Calculated properties

compound, space group, case, experiment, method, result
MgInGaS4, "P4122, #91", -, -, r²SCAN+rVV10, calculated density 3.93 g/cm³; energy relative to competing phases 29 meV per atom; cohesive energy per atom 3.87 eV/atom
TiAs, "P63/mmc, #194", -, -, r²SCAN+rVV10, calculated density 5.95 g/cm³; energy relative to competing phases -148 meV per atom; cohesive energy per atom 5.07 eV/atom; density of states at the Fermi energy 0.46 per eV per atom
Sr16Ni15MnO48, "Cm, #8", -, -, r²SCAN+U, calculated density 5.34 g/cm³; energy relative to competing phases 2 meV per atom
Ag2HgGeTeS3, "P1, #1", -, -, r²SCAN+rVV10, calculated density 6.10 g/cm³; energy relative to competing phases 39 meV per atom; cohesive energy per atom 3.08 eV/atom
Cu2CdSiSe4, I-42m, -, -, r²SCAN, calculated density 5.41 g/cm³; energy relative to competing phases -2 meV per atom; cohesive energy per atom 3.43 eV/atom
cubic InN, -, -, "density = 6.97 g/cm³ (cubic, X-ray); InN (P63mc): cohesive energy = 3.86 eV per atom (heats of formation)", r²SCAN, calculated density 6.85 g/cm³; energy relative to competing phases 13 meV per atom; cohesive energy per atom 3.68 eV/atom
As2O5, "C2/c, #15", without spin polarization, As2O5 (P212121): cohesive energy = 4.32 eV per atom; As2O5 (phase not stated): density = 4.32 g/cm³ (described as amorphous powder), r²SCAN, calculated density 4.79 g/cm³; cohesive energy per atom 3.98 eV/atom
cubic Na3SbSe4, -, -, -, r²SCAN+rVV10, calculated density 4.11 g/cm³; energy relative to competing phases -3 meV per atom; cohesive energy per atom 3.00 eV/atom
CaLaFeWO6, "P1, #1", -, -, r²SCAN+U, calculated density 6.84 g/cm³; energy relative to competing phases 51 meV per atom
Tb2CuAl, "P4/mmm, #123", -, -, r²SCAN, calculated density 7.66 g/cm³; energy relative to competing phases 34 meV per atom; density of states at the Fermi energy 0.66 per eV per atom
LaPdAs, "P63/mmc, #194", -, -, r²SCAN, calculated density 7.90 g/cm³; energy relative to competing phases -51 meV per atom; cohesive energy per atom 5.03 eV/atom; density of states at the Fermi energy 0.11 per eV per atom
GdTa3O9, "Pnma, #62", -, -, r²SCAN, calculated density 9.14 g/cm³; energy relative to competing phases 10 meV per atom; cohesive energy per atom 7.40 eV/atom
wurtzite-kesterite Cu2ZnGeS4, -, -, "Cu2ZnGeS4 (orthorhombic, Pmn21): density = 4.35 g/cm³", r²SCAN, calculated density 4.40 g/cm³; energy relative to competing phases -2 meV per atom; cohesive energy per atom 3.67 eV/atom
Ni3PtSb8, P2/m, -, -, r²SCAN, calculated density 8.52 g/cm³; energy relative to competing phases 7 meV per atom; cohesive energy per atom 3.60 eV/atom; density of states at the Fermi energy 0.40 per eV per atom
Cs2HfO3, "Cmcm, #63", -, -, r²SCAN, calculated density 6.33 g/cm³; energy relative to competing phases -71 meV per atom; cohesive energy per atom 5.40 eV/atom
petedunnite (CaZnSi2O6), -, -, -, r²SCAN, calculated density 3.85 g/cm³; energy relative to competing phases 10 meV per atom; cohesive energy per atom 5.87 eV/atom
Mg3In2Se6, "R3, #146", -, -, r²SCAN+rVV10, calculated density 4.24 g/cm³; energy relative to competing phases 34 meV per atom; cohesive energy per atom 3.52 eV/atom
AgGa16Sn7O32, Cm, -, -, r²SCAN, calculated density 5.22 g/cm³; energy relative to competing phases 123 meV per atom; cohesive energy per atom 4.66 eV/atom
PdGaSn, "F-43m, #216", -, -, r²SCAN+rVV10, calculated density 8.28 g/cm³; energy relative to competing phases 47 meV per atom; cohesive energy per atom 4.02 eV/atom; density of states at the Fermi energy 0.31 per eV per atom
ZrMoO4, I41/amd, -, -, vdW-DF-cx, calculated density 6.69 g/cm³; energy relative to competing phases 193 meV per atom
Hf2N, "P42/mnm, #136", -, -, r²SCAN+rVV10, calculated density 13.48 g/cm³; energy relative to competing phases 12 meV per atom; cohesive energy per atom 7.46 eV/atom; density of states at the Fermi energy 0.40 per eV per atom
CaCu4Sn2, "I4/mcm, #140", -, -, r²SCAN, calculated density 7.08 g/cm³; energy relative to competing phases 24 meV per atom; cohesive energy per atom 3.67 eV/atom; density of states at the Fermi energy 0.28 per eV per atom
Tb3Si2S8I, "C2/c, #15", -, "density = 4.858 g/cm³ (single crystal, calculated from X-ray cell)", r²SCAN+rVV10, calculated density 4.88 g/cm³; energy relative to competing phases -3 meV per atom
OsSbSe, "P21/c, #14", -, "density = 10.89 g/cm³ (arsenopyrite type, 298 K, X-ray density)", r²SCAN, calculated density 10.74 g/cm³; energy relative to competing phases -71 meV per atom; cohesive energy per atom 4.64 eV/atom
CdBeTe2, I-42d, -, -, r²SCAN+rVV10, calculated density 5.61 g/cm³; energy relative to competing phases 17 meV per atom; cohesive energy per atom 3.01 eV/atom
Zr3Ge2, "P4/mbm, #127", -, -, GGA-PBEsol, calculated density 7.36 g/cm³; energy relative to competing phases -9 meV per atom; density of states at the Fermi energy 0.79 per eV per atom
Ba3SnN, "P4/mmm, #123", -, -, r²SCAN, calculated density 5.32 g/cm³; energy relative to competing phases 63 meV per atom; cohesive energy per atom 3.52 eV/atom; density of states at the Fermi energy 0.63 per eV per atom
Cu2NiMnO4, "P2/m, #10", -, -, r²SCAN+U, calculated density 5.89 g/cm³; energy relative to competing phases 11 meV per atom
Li7Pb2, "P-3m1, #164", -, "Li7Pb2 (hexagonal, P321): density = 4.59 g/cm³ (X-ray density, X-ray diffraction)", r²SCAN, calculated density 4.63 g/cm³; energy relative to competing phases -7 meV per atom; cohesive energy per atom 2.23 eV/atom; density of states at the Fermi energy 0.22 per eV per atom
Li16Tl15Zn16CrS32, P1, -, -, r²SCAN, calculated density 5.27 g/cm³; energy relative to competing phases 64 meV per atom; cohesive energy per atom 3.15 eV/atom
CuCd2InS4, "I-42m, #121", -, -, r²SCAN+rVV10, calculated density 4.82 g/cm³; energy relative to competing phases 10 meV per atom; cohesive energy per atom 3.42 eV/atom
RaSr3Ti4O12, "P4/mmm, #123", -, -, r²SCAN, calculated density 5.90 g/cm³; energy relative to competing phases 11 meV per atom; cohesive energy per atom 6.39 eV/atom